Simulation summary

- Au3Cu3Pd [R-3]: r²SCAN ε2^inter(0.5 eV) 31, ε2^inter(0.75 eV) 10, ε2^inter(1 eV) 5.6, ε2^inter(1.25 eV) 6.4, ε2^inter(1.5 eV) 10, ε2^inter(2 eV) 12
- ZnRhNb14 [Cmmm]: r²SCAN ε2^inter(3 eV) 18, ε2^inter(5 eV) 16
- Y3Au2Ga [P4/mmm]: r²SCAN ε2^inter(3 eV) 11, ε2^inter(5 eV) 6.1
- RhMgTe [F-43m]: r²SCAN ε2^inter(3 eV) 5.3, ε2^inter(5 eV) 11
- Al9Pt2Y [I41/amd]: r²SCAN ε2^inter(0.5 eV) 96, ε2^inter(0.75 eV) 89, ε2^inter(1 eV) 59, ε2^inter(1.25 eV) 48, ε2^inter(1.5 eV) 41, ε2^inter(2 eV) 31
- Sc2ZnB2 [Cmmm]: r²SCAN ε2^inter(0.5 eV) 27, ε2^inter(0.75 eV) 29, ε2^inter(1 eV) 9.9, ε2^inter(1.25 eV) 8.3, ε2^inter(1.5 eV) 9.2, ε2^inter(2 eV) 7.9
- RhMnZr2 [Fm-3m]: r²SCAN ε2^inter(0.5 eV) 63, ε2^inter(0.75 eV) 37, ε2^inter(1 eV) 31, ε2^inter(1.25 eV) 29, ε2^inter(1.5 eV) 26, ε2^inter(2 eV) 15
- La3Ir2Si4 [C2/m]: r²SCAN ε2^inter(0.5 eV) 43, ε2^inter(0.75 eV) 31, ε2^inter(1 eV) 26, ε2^inter(1.25 eV) 25, ε2^inter(1.5 eV) 23, ε2^inter(2 eV) 18
- Ni3CaSi2 [C2/m]: r²SCAN ε2^inter(3 eV) 6.9, ε2^inter(5 eV) 6.2
- SnIrBa2N [P4/mmm]: r2SCAN+rVV10 ε2^inter(0.5 eV) 72, ε2^inter(0.75 eV) 44, ε2^inter(1 eV) 33, ε2^inter(1.25 eV) 17, ε2^inter(1.5 eV) 10, ε2^inter(2 eV) 4.7
- CuRhY [Cmcm]: r²SCAN ε2^inter(3 eV) 15, ε2^inter(5 eV) 6.2
- GaMg3Sr [P21/m]: r²SCAN ε2^inter(0.5 eV) 70, ε2^inter(0.75 eV) 51, ε2^inter(1 eV) 33, ε2^inter(1.25 eV) 23, ε2^inter(1.5 eV) 19, ε2^inter(2 eV) 27
- AgMg4 [R-3m]: r²SCAN ε2^inter(0.5 eV) 99, ε2^inter(0.75 eV) 86, ε2^inter(1 eV) 58, ε2^inter(1.25 eV) 28, ε2^inter(1.5 eV) 14, ε2^inter(2 eV) 7.0
- PdIr4B4 [P-1]: r²SCAN ε2^inter(3 eV) 13, ε2^inter(5 eV) 9.9
- AgYb [Pm-3m]: r²SCAN ε2^inter(3 eV) 4.6, ε2^inter(5 eV) 3.6
- Au5Ni2La5 [C2/m]: r²SCAN ε2^inter(3 eV) 7.7, ε2^inter(5 eV) 6.4